amorphous SiO2 with 4.1 OH per nm², carrying the product of O-H* + Ru(C6H6)(chd) → O-Ru(C6H6)(chd·H)*, reaction Ru(C6H6)(chd·H)* + H2 → RuH(C6H6)* + chd·H2, 1.45 nm² cell, gas at 10 Pa
functional: transition-state theory on optB88-vdW//r²SCAN+rVV10
remark: not checked against measurements; a lower path may exist; one patch of a glass that a learned potential made; the precursor's own reaction is doubtful; the reference surface relaxed to a lower form; the slab has a lower form
log10 of net reaction events per site per second at 150 °C, disregarding competing reactions: -8.8
log10 of net reaction events per site per second at 250 °C, disregarding competing reactions: -6.3
log10 of net reaction events per site per second at 350 °C, disregarding competing reactions: -4.5
log10 of net reaction events per site per second at 450 °C, disregarding competing reactions: -3.2